Computed values

SnTa(PO₄)₃ in R3c; DFT (r2SCAN); electron mass (in the ab plane) 2.7 m_e; electron mass (along c) 2.5 m_e
KBa₃IrO₆ in R3̄c; DFT (r2SCAN); electron mass (in the ab plane) 14 m_e; electron mass (along c) 33 m_e
LiSr₂US₅ in Cmc2₁; DFT (r2SCAN); electron mass (along c) 8.9 m_e; electron mass (along a) 10 m_e
FeNbO₄ in Pna2₁; r2SCAN+U; electron mass (along a) 5.3 m_e; electron mass (along b) 6.5 m_e; electron mass (along c) 6.5 m_e
Fr₂Cd₂Te₃ in C2/m; r2SCAN+rVV10; electron mass (along b) 0.21 m_e; electron mass (at 17° from the normal to the ab plane) 0.39 m_e; electron mass (at 17° from a) 2.2 m_e
C₁₆H₁₂FNO₃ in P1̄; r2SCAN+rVV10; electron mass (at 7° from [110]) 2.9 m_e; electron mass (along [1−10]) 11 m_e
Cs₃PaSe₄ in Cmmm; r2SCAN+rVV10; electron mass (along c) 2.7 m_e; electron mass (along a) 24 m_e
RhPSe in Pmn2₁; DFT (r2SCAN); electron mass (along c) 0.37 m_e; electron mass (along b) 0.43 m_e; electron mass (along a) 0.53 m_e
C17H15BF2N2O2 in P-1; r2SCAN+rVV10; electron mass (at 6° from [1−1−1]) 13 m_e; electron mass (at 23° from [111]) 23 m_e
KCo₂RhCl₈ in R3̄; r2SCAN+U+rVV10; electron mass (in the ab plane) 12 m_e
NpTaO₅ in C2/c; DFT (r2SCAN); electron mass (along c) 1.8 m_e; electron mass (normal to the bc plane) 4.6 m_e; electron mass (along b) 28 m_e
C₁₆H₁₆CuN₂S₄ in P2₁/c; r2SCAN+rVV10; electron mass (along b) 7.7 m_e; electron mass (along a) 18 m_e
SeS₂ in C2; r2SCAN+rVV10; electron mass (along b) 0.77 m_e; electron mass (along c) 1.0 m_e; electron mass (along a) 2.0 m_e
C₇H₄Ag₂O₆S in C2/c; r2SCAN+rVV10; electron mass (at 7° from a) 2.6 m_e; electron mass (along b) 3.2 m_e; electron mass (at 7° from the normal to the ab plane) 14 m_e
GdO₂ in C2/m; DFT (r2SCAN); electron mass (at 41° from a) 0.86 m_e; electron mass (along b) 1.9 m_e; electron mass (at 41° from the normal to the ab plane) 10 m_e
Li(H2S)(SH) in C2/m; r2SCAN+rVV10; electron mass (at 6° from c) 0.40 m_e; electron mass (along b) 0.92 m_e; electron mass (at 6° from the normal to the bc plane) 1.0 m_e
C₄H₈N₂O in P2₁/c; r2SCAN+rVV10; electron mass (at 17° from the normal to the bc plane) 2.5 m_e; electron mass (at 17° from c) 2.7 m_e; electron mass (along b) 4.0 m_e
Rb₃MnCl₆ in P2₁/c; r2SCAN+U+rVV10; electron mass (normal to the ab plane) 3.1 m_e; electron mass (along b) 13 m_e; electron mass (along a) 16 m_e
AgTaO₂(SeO₃) in Pbcm; DFT (r2SCAN); electron mass (along c) 0.42 m_e; electron mass (along b) 2.3 m_e; electron mass (along a) 7.8 m_e
Y₃VO₆ in Cmc2₁; r2SCAN+U; electron mass (along a) 14 m_e; electron mass (along c) 18 m_e
CsCoHP₃O₁₀ in C2; r2SCAN+U; electron mass (along b) 47 m_e
C₆H₁₈Cl₂N₁₈O₄Zn in P3; r2SCAN+rVV10; electron mass (in the ab plane) 6.3 m_e; electron mass (along c) 10 m_e
Cs₃K₂TlBr₆ in C2/m; r2SCAN+rVV10; electron mass (along b) 0.41 m_e; electron mass (along c) 0.66 m_e; electron mass (normal to the bc plane) 17 m_e
SrBi₂O₆ in P6₃/mcm; DFT (r2SCAN); electron mass (in the ab plane) 0.45 m_e; electron mass (along c) 0.50 m_e